Simulation summary

According to r2SCAN, Sc₃AuO₆ [P-1] has an effective mass of holes at 23° to the ac-plane normal of 1.3 m0, a hole mass mh at 16 degrees from [011] of 2.5 m0 and an effective mass of holes at 7° to the bc-plane normal of 6.0 m0. At the r²SCAN+rVV10 level, C₄H₉CuNO₃ [P2₁/c] shows an effective mass of holes at 2° to the c-axis of 19 m0. According to r²SCAN+rVV10, AlSO₂Cl₃ [P-1] has a hole mass mh at 13 degrees from [111] of 4.0 m0, a hole mass mh at 10 degrees from [11−1] of 7.5 m0 and a hole mass mh at 5 degrees from [1−10] of 12 m0. According to r2SCAN, TaCuS₃ [Pnma] has an effective mass of holes in the a direction of 0.84 m0, a mh* along b of 1.7 m0 and a hole mass parallel to the c-axis of 7.8 m0. At the r²SCAN+rVV10 level, CrKGeSe₃ [P2₁/m] shows a mh* along b of 0.24 m0, a hole mass mh at 5 degrees from [101] of 1.6 m0 and a hole mass mh at 18 degrees from [10−1] of 3.3 m0. According to r2SCAN, Au₄Cs₅Br [Immm] has an effective mass of holes in the a direction of 0.77 m0, a mh* along b of 0.82 m0 and a hole mass parallel to the c-axis of 5.3 m0. At the r²SCAN+rVV10 level, UAgI₆ [P-31m] shows a mh* (ab plane) of 2.7 m0 and a hole mass parallel to the c-axis of 1.4 m0. At the r²SCAN+rVV10 level, PdSe₂ [P2₁/c] shows an effective mass of holes at 17° to the bc-plane normal of 0.30 m0, an effective mass of holes at 17° to the c-axis of 2.6 m0 and a mh* along b of 4.7 m0. According to r²SCAN+rVV10, CuPb₂O₂Cl₂ [I4/mmm] has a mh* (ab plane) of 0.47 m0. According to r2SCAN, IrCs₄O₅ [I4] has a mh* (ab plane) of 38 m0 and a hole mass parallel to the c-axis of 23 m0. According to r2SCAN, BiLaF₆ [Amm2] has an effective mass of holes in the a direction of 1.2 m0, a mh* along b of 4.2 m0 and a hole mass parallel to the c-axis of 5.2 m0. According to r2SCAN, MgHfS₃O₁₂ [R3c] has a mh* (ab plane) of 7.3 m0 and a hole mass parallel to the c-axis of 12 m0. According to r²SCAN+U, CrF₃ [Pnma] has a mh* along b of 6.5 m0, an effective mass of holes in the a direction of 13 m0 and a hole mass parallel to the c-axis of 15 m0. At the r²SCAN+rVV10 level, Bi₂AgSe₃Cl [P2₁/m] shows a hole mass mh at 21 degrees from [101] of 0.50 m0, a hole mass mh at 2 degrees from [10−1] of 0.54 m0 and a mh* along b of 0.61 m0. According to r²SCAN+U, FrMn(HSO₄)(SO₄)·2H₂O [P1] has a hole mass 4° off the a-axis of 2.8 m0 and an effective mass of holes at 19° to the ac-plane normal of 28 m0. According to r2SCAN, AuScSnS3 [Cmcm] has a mh* along b of 0.19 m0, an effective mass of holes in the a direction of 0.61 m0 and a hole mass parallel to the c-axis of 2.5 m0.